First-principles data

At the DFT (LDA) level, the (11-20) surface of SrZrO2 (R3m) (3.6 Å film) shows an E<sub>surf</sub> of 0.71 J/m2.
According to DFT-PBEsol, the (110) surface plane of HfW<sub>2</sub>CrN<sub>2</sub> (P4mm) (6.4 Å film) (remark: doubtful: it includes the strain energy of another functional's geometry) has an E<sub>surf</sub> of 2.44 J/m2.
At the EAM (force field) level, the (10-11) surface plane of AuCu<sub>4</sub> (R-3m) (4.6 Å film) shows an E<sub>surf</sub> of 1.45 J/m2. Experimentally, Cu0.8Au0.2 (alloy) has a mean surface energy of 1.16 J/m² (1123 K).
According to PET-OMat-S (machine-learned potential), the (10-10) surface plane of TiWGe (P-62m) (18.2 Å film) has an E<sub>surf</sub> of 2.10 J/m2.
At the PET-MAD-S 1.6 (machine-learned potential) level, the (10-10) surface plane of hexagonal GaN (11.2 Å film) shows an E<sub>surf</sub> of 1.85 J/m2.
According to DFT-r2SCAN, the (11-20) surface plane of Si<sub>3</sub>C<sub>2</sub>Sn (P3m1) (3.5 Å film) has an E<sub>surf</sub> of 0.70 J/m2.
At the DFT-PBE level, the (001) surface plane of CoNiGeSi (P2<sub>1</sub>/m) (5.9 Å film) shows an E<sub>surf</sub> of 1.56 J/m2.
According to DFT (LDA), the (11-20) surface plane of CsICl<sub>2</sub> (R-3m) (6.0 Å film) has an E<sub>surf</sub> of 0.13 J/m2.
At the DFT (LDA) level, the (11-20) surface plane of AlVC<sub>2</sub> (R3m) (9.8 Å film) (remark: doubtful: it includes the strain energy of another functional's geometry) shows an E<sub>surf</sub> of 2.30 J/m2.
At the PET-OMAD-S (machine-learned potential) level, the (010) surface plane of Pd<sub>2</sub>GeSi (P2<sub>1</sub>/m) (3.5 Å film) shows an E<sub>surf</sub> of 1.24 J/m2.
At the DFT-PBE level, the (010) surface plane of YNbO<sub>4</sub> (P2/c) (10.8 Å film) (remark: doubtful: it includes the strain energy of another functional's geometry) shows an E<sub>surf</sub> of 1.17 J/m2.
According to PET-MAD-S 1.6+D3(BJ) (machine-learned potential), the (100) surface plane of Na<sub>3</sub>AsSe<sub>4</sub> (P-42<sub>1</sub>c) (18.6 Å film) has an E<sub>surf</sub> of 0.41 J/m2.
At the PET-OMat-S (machine-learned potential) level, the (0001) surface of β-Si3N4 (P63/m) (4.3 Å film) shows an E<sub>surf</sub> of 2.82 J/m2. Experimentally, Si3N4 (phase not stated) has a mean surface energy of 1.8 J/m² (powder, clean, not oxidised).
At the DFT-PBEsol level, the (100) surface plane of HfGeO<sub>4</sub> (I-4m2) (3.8 Å film) shows an E<sub>surf</sub> of 0.86 J/m2.
At the SevenNet-0 (machine-learned potential) level, Al2GaInP4 (11-20) (P3m1, No. 156) (3.9 Å film) shows an E<sub>surf</sub> of 0.54 J/m2.
According to PW91, the (11-20) surface plane of NbMoN<sub>2</sub> (P-6m2) (7.3 Å film) (remark: doubtful: it includes the strain energy of another functional's geometry) has an E<sub>surf</sub> of 1.79 J/m2.
According to MACE-MPA-0 (machine-learned potential), the (11-20) surface plane of Tl<sub>2</sub>VCS (P-6m2) (5.2 Å film) has an E<sub>surf</sub> of 0.55 J/m2.
At the PET-OMAD-S (machine-learned potential) level, the (0001) surface plane of ZnGaAl (R-3m) (13.8 Å film) shows an E<sub>surf</sub> of 0.63 J/m2.
According to SevenNet-l3i5 (machine-learned potential), the (11-20) surface plane of Zr<sub>2</sub>InC MAX phase (8.3 Å film) has an E<sub>surf</sub> of 1.51 J/m2.
At the DFT-r2SCAN level, the (110) surface of Fe3Al (Fm-3m) (8.1 Å film) (remark: doubtful: it includes the strain energy of another functional's geometry) shows an E<sub>surf</sub> of 2.15 J/m2.
At the PET-OMat-S (machine-learned potential) level, the (010) surface plane of Pb<sub>6</sub>S<sub>5</sub>Se (C2/m) (18.9 Å film) shows an E<sub>surf</sub> of 0.38 J/m2.
At the DFT-PBEsol level, the (100) surface plane of tetragonal SrTiO<sub>3</sub> (I4/mcm) (8.2 Å film) (remark: doubtful: the cells may differ in a second way, such as a distortion that only some of them made, so their differences needn't come from the stated change) shows an E<sub>surf</sub> of 1.13 J/m2.
According to DFT-PBEsol, the (110) surface plane of Hf<sub>2</sub>ReZn (Fm-3m) (4.6 Å film) has an E<sub>surf</sub> of 2.06 J/m2.
At the DFT-PBEsol level, the (10-10) surface plane of NiFe (R-3m) (5.8 Å film) (remark: doubtful: it includes the strain energy of another functional's geometry) shows an E<sub>surf</sub> of 2.62 J/m2.
According to DFT-PBEsol, the (010) surface plane of PdAuSn<sub>8</sub> (C222) (11.5 Å film) has an E<sub>surf</sub> of 0.46 J/m2.
According to DFT-PBE, the (11-20) surface plane of wurtzite AlN (6.3 Å film) has an E<sub>surf</sub> of 2.20 J/m2.
According to DFT-PBE, the (110) surface plane of cubic K<sub>2</sub>SiF<sub>6</sub> (11.4 Å film) (remark: doubtful: it includes the strain energy of another functional's geometry) has an E<sub>surf</sub> of 0.17 J/m2.
At the PET-OMAD-S (machine-learned potential) level, the (100) surface plane of YSc<sub>5</sub>N<sub>6</sub> (C2/m) (9.7 Å film) shows an E<sub>surf</sub> of 2.84 J/m2.
At the SevenNet-l3i5 (machine-learned potential) level, the (110) surface plane of L10 TiAl (8.0 Å film) shows an E<sub>surf</sub> of 1.51 J/m2.
According to DFT-PBEsol, the (111) surface plane of CaF2-type NiSi<sub>2</sub> (6.3 Å film) (remark: doubtful: it includes the strain energy of another functional's geometry) has an E<sub>surf</sub> of 1.24 J/m2.
According to rigid-ion Morse (force field), the (100) surface of ZrO2 (Pca21) (5.3 Å film) has an E<sub>surf</sub> of 2.42 J/m2. As measured, ZrO2 (monoclinic, P21/c) has a mean surface energy of 2.9 J/m² (surface enthalpy, hydrated surface, averaged over facets, calorimetry on nanoparticles).
At the RPBE+D3+U level, the (010) surface plane of MgZn<sub>3</sub>O<sub>4</sub> (Cm) (6.5 Å film) (remark: doubtful: it includes the strain energy of another functional's geometry) shows an E<sub>surf</sub> of 1.38 J/m2.